DFT results

Within HSE06 + SOC, n-type carriers in monoclinic zinc succinate (C2/c, monoclinic) is found to have a Seebeck coefficient at 900 K (doping 1e+18 per cm³) of -828 μV/K, a Seebeck coefficient at 900 K (doping 1e+19 per cm³) of -630 μV/K, a Seebeck coefficient at 900 K (doping 1e+20 per cm³) of -432 μV/K and a Seebeck coefficient at 900 K (doping 1e+21 per cm³) of -233 μV/K.

Within HSE06 + SOC, electrons in Rb3OBr (Pm-3m) is found to have a Seebeck coefficient at 900 K (doping 1e+18 per cm³) of -512 μV/K, a Seebeck coefficient at 900 K (doping 1e+19 per cm³) of -316 μV/K and a Seebeck coefficient at 900 K (doping 1e+20 per cm³) of -139 μV/K.

Holes in rhombohedral silver hexafluorotantalate (R-3, rhombohedral) was studied in HSE06 + SOC (remark: The holes are so heavy that they may hop rather than move in bands, which the calculation assumes), where its Seebeck coefficient at 900 K (doping 1e+18 per cm³) equals 888 μV/K, its Seebeck coefficient at 900 K (doping 1e+19 per cm³) equals 689 μV/K, its Seebeck coefficient at 900 K (doping 1e+20 per cm³) equals 490 μV/K and its Seebeck coefficient at 900 K (doping 1e+21 per cm³) equals 290 μV/K.

Within HSE06 + SOC, holes in rhombohedral ordered In0.5Ga0.5As0.5P0.5 (R3m, rhombohedral) is found to have a Seebeck coefficient at 900 K (doping 1e+18 per cm³) of 332 μV/K, a Seebeck coefficient at 900 K (doping 1e+19 per cm³) of 382 μV/K, a Seebeck coefficient at 900 K (doping 1e+20 per cm³) of 214 μV/K and a Seebeck coefficient at 900 K (doping 1e+21 per cm³) of 86 μV/K.